1. HfCuGe₂ [P4/nmm, tetragonal]: MS-B86bl (remark: doubtful: it includes the strain energy of another functional's geometry) E_form -0.47 eV/atom